First-principles data

An O atom (bonded to 1 In and 3 Zn; 3.05 Å from the defect) at interstitial H (charge -1; as H on metal; nearest metals Ga at 1.8 Å, Zn at 1.8 Å, Zn at 2.0 Å, Ga at 2.7 Å and In at 3.5 Å) in amorphous InGaZnO₄ quenched at 270 K/ps was studied in r²SCAN (remark: such values missed their lab check; a learned potential made the glass; usually not the lowest form at this charge), where its NQCC C_Q for ¹⁷O equals 2.22 MHz and its EFG asymmetry parameter η equals 0.39.